{"formula": "4H-SnS2", "case": "two-dimensional crystal, 2 layers", "xc": "PBE+D3(BJ)", "mean distance to the nearest neighbour [Å]": 2.583, "height between the outermost atoms [Å]": 8.828, "mean spacing of the layers [Å]": 5.862}
{"formula": "CdZnS2(11-20) slab", "sg": "R3m", "case": "4.0 Å film", "xc": "DFT (PBE)", "mean distance to the nearest neighbour [Å]": 2.326, "distance between the film's outermost nuclei [Å]": 2.549, "shortest distance between two atoms [Å]": 2.267}
{"formula": "W4Mo", "sg": "R-3m", "case": "(0001) surface, 13.7 Å film", "xc": "DFT (PBEsol)", "mean distance to the nearest neighbour [Å]": 2.628, "distance between the film's outermost nuclei [Å]": 12.21, "shortest distance between two atoms [Å]": 2.484}
{"formula": "InAlPSb(11-20) slab", "sg": "P3m1", "case": "8.5 Å film", "xc": "DFT (PBE)", "mean distance to the nearest neighbour [Å]": 2.515, "distance between the film's outermost nuclei [Å]": 7.718, "shortest distance between two atoms [Å]": 2.352}
{"formula": "Ca4P2O", "sg": "I4/mmm", "case": "(100) surface, 4.5 Å film", "xc": "r2SCAN meta-GGA", "mean distance to the nearest neighbour [Å]": 2.534, "distance between the film's outermost nuclei [Å]": 2.492, "shortest distance between two atoms [Å]": 2.243}
{"formula": "CoCu(11-20) slab", "sg": "R-3m", "case": "3.7 Å film", "xc": "DFT (PBE)", "mean distance to the nearest neighbour [Å]": 2.376, "distance between the film's outermost nuclei [Å]": 2.493, "shortest distance between two atoms [Å]": 2.178}
{"formula": "TaN", "case": "film, in (10-10) orientation,, about 8 Å thick, with Hf for the outermost Ta", "xc": "DFT (PBEsol)", "mean distance to the nearest neighbour [Å]": 2.158, "height between the outermost atoms [Å]": 6.540, "distance from a replaced site to the nearest atom of the rest of the film [Å]": 2.150}
{"formula": "CdCl2", "sg": "R-3m", "case": "two-dimensional crystal, 4 layers", "xc": "PBE+D3(BJ)", "mean distance to the nearest neighbour [Å]": 2.657, "height between the outermost atoms [Å]": 20.52, "mean spacing of the layers [Å]": 5.871}